At the r2SCAN meta-GGA level, TaGe2 (P6_222) shows a root mean square atomic displacement (Ta, ∥ c, 298 K) of 0.054 Å, a Ta RMS displacement ⊥ c at 298 K of 0.056 Å, a root mean square atomic displacement (Ge, ∥ c, 298 K) of 0.061 Å and a Ge RMS displacement ⊥ c at 298 K of 0.068 Å.
According to r2SCAN meta-GGA, the 193Ir Mössbauer parameters of La2IrAgC (P4/mmm) has a nuclear quadrupole splitting of Ir of -10.64 mm/s, a V_zz at the Ir nucleus of -69.0 ×10²¹ V/m² and a (V_xx − V_yy)/V_zz at the Ir site of 0.00.